Calculated properties

HSE06 run on N at the O site near the GaN(0001) interface with Al2O3 on top, 2.7 Å deep in a-Al2O3 on Ga-face GaN (0001), interface 1, 3 Al neighbours (remark: one site in one model) finished: net spin moment of the cell at charge 0 = 1 μ_B, nearest-neighbor distance of the N atom, to Al, charge state 0 = 1.868 Å, IAO charge on the nitrogen atom (q = 0) = -0.74 e, maximum Hirshfeld spin moment on a single atom (N), charge state 0 = 0.76 μ_B
TASK run on N-vacancy–2H complex near the interface of a Si3N4 overlayer on the polar GaN faces, Si3N4/GaN interface #2 (N-polar, (000-1)), 1.4 Å on the amorphous Si3N4 side (remark: one site in one model; the passivant doesn't stay bonded at the defect; the same calculation in HSE06 missed its lab check) finished: defect transition level (+3/+1) above EV of GaN = 1.20 eV
r²SCAN on HSE06 geometries run on ordered Hf0.5Zr0.5O2 (Pc), C_{O}-La_{Zr}, polar orthorhombic phase, Hf and Zr in alternate (001) planes, charge 0, spin 1/2, on the O site with 1 Hf and 2 Zr at a mean 2.11 Å, about C1 symmetry, nucleus: O with 2 Zr at 2.00 to 2.20 Å and 1 Hf at 2.10 Å, 2.85 Å from the atom with the most spin finished: ¹⁷O CQ = 0.91 MHz, ∫(ρ↑ − ρ↓) dV over the atom's Voronoi cell = 0.026 electrons
rev-vdW-DF2//r²SCAN+rVV10 run on surface-fluorinated β-Ga2O3(010), 11.6 F nm⁻², ligand transfer F* + CCl4 → Cl* + CFCl3, which hands Cl to a top Ga atom (originally bonded to 3 F and 2 O), lateral cell area of 1.37 nm² (remark: not checked against measurements; the surface is metastable, as it has a lower form) finished: energy of the lowest-energy bound state located relative to the separated reactants = -0.94 eV
r²SCAN run on amorphous In-Ga-Zn oxide (In:Ga:Zn = 1:2:1), O atom (bonded to 1 Ga and 2 Zn; 3.48 Å from the defect) at interstitial H (charge -1; as H on metal; nearest metals Zn at 1.6 Å, Ga at 1.8 Å, Ga at 2.6 Å, Ga at 3.2 Å and In at 3.2 Å) (remark: such values missed their lab check; a learned potential made the glass; usually not the lowest form at this charge; includes a lasting rearrangement of the glass) finished: C_Q (e²qQ/h) of ¹⁷O = 4.39 MHz, quadrupolar asymmetry = 0.70
rev-vdW-DF2 run on Si(100)-(2×1), with one H on each dimer atom, band of the C-H stretch of CH bonded to two C (4 modes per cell) at the reacting site after the step Si-H* + CoCp2 → Si-C5H5* + CoH(C5H5), 1.2 nm² cell (remark: the product may have lower forms) finished: mean internuclear distance r of the bonds taking part in the stretch = 1.091 Å
r²SCAN run on baddeleyite-type HfO2, In_{Hf}-H_{i}, overall spin moment 1 μB when the defect charge is -1, 0 μB when it is -2, metastable arrangement when it is -2 (remark: one charge is never the lowest (negative U); the pair isn't bound at some charges; one charge would lose its carrier to a band; such values missed their lab check) finished: Franck–Condon shift dFC in charge state -1, from the geometry of charge state -2 = 0.58 eV, Huang–Rhys factor on the q = -1 potential energy surface, starting from the q = -2 structure = 15, effective harmonic phonon energy of the q = -1 potential energy curve in the -1/-2 configuration coordinate diagram = 25 meV, effective harmonic phonon energy of the q = -2 potential energy curve in the -1/-2 configuration coordinate diagram = 21 meV
r²SCAN run on amorphous In-Ga-Zn-O (In:Ga:Zn = 2:1:2), O atom (bonded to 1 In, 1 Ga and 1 Zn; 3.60 Å from the defect) at an O vacancy with one H 3.5 Å away (charge -1; as H on metal; the missing O was bonded to 2 In and 1 Zn; the metals nearest to the vacant site are In at 1.6 Å, Zn at 1.7 Å, Zn at 1.8 Å, In at 3.6 Å and Zn at 4.0 Å) (remark: not checked against measurements; a learned potential made the glass; metals trap two of the electrons, and in HSE06 such forms are almost never as stable as charge +1; without the cell's charged background, about 0.2 eV higher per unit of positive charge; with the core hole its sign may differ) finished: O 1s BE shift (initial state only) vs. mean O BE of the defect-free film = -0.11 eV, initial-state O 1s core-level shift (CLS) from the same atom's binding energy in the pristine structure = -0.04 eV
DLPNO-CCSD(T)/CBS//B3LYP-D4 plus ωB97M-V/SMD solvation run on Ge–N bond cleavage in GeF3-NH2 (a cluster model of an oxidized germanium nitride surface) by HCl in aqueous solution, 3 extra explicit H2O, [preassociated etchant] = 1 M, associative mechanism (remark: this method missed its lab check) finished: Gibbs free energy of activation ΔG‡ at 25 °C for the greatest climb from the reactants or any previously reached minimum = 86.9 kJ/mol, lg(k/s⁻¹) per bond from Eyring theory at 25 °C and c(preassociated etchant) = 1 mol/L = -2.4
r²SCAN run on an extra S atom in amorphous Ru50Ta50, in one cell, at the highest saddle of the easiest endless path, with nearby atoms Ru 2.30, Ta 2.32, Ta 2.34, Ta 2.41, Ru 2.64, Ta 2.66, Ta 2.89 Å away (remark: a learned potential made the glass) finished: q_Bader(S) = -1.17 e, estimated sulfur partial volume v_S = 15.7 Å³, largest shift in a host atom's position (one tantalum atom) = 0.89 Å
r²SCAN run on O vacancy decorated with 2 H atoms in the interfacial region of HfSiO4 on Si(001), 0.4 Å into amorphous HfSiO4 from interface 1, the upper Si(001) face against HfSiO4 (remark: one site in one model; the passivant doesn't stay bonded at the defect; not checked against measurements) finished: energy released on binding 2 free H atoms at constant charge 0 = 4.59 eV, binding energy vs. 2 free H atoms (bound if > 0), Fermi energy at the centre of the Si gap = 4.59 eV, dissociation energy into 2 free H atoms, Fermi level at the CBM of Si = 4.59 eV
r²SCAN with HSE06 band edges run on Aurivillius-phase SrBi2Ta2O9 (Cmc2_1), point defect Zn_{Bi} (remark: the host's gap is unsure; the carriers probably lie mostly on the host's atoms; this method missed its lab check) finished: (2+/−) defect level above the top of the valence band = 1.00 eV, (2+/−) defect level below the bottom of the conduction band = 2.76 eV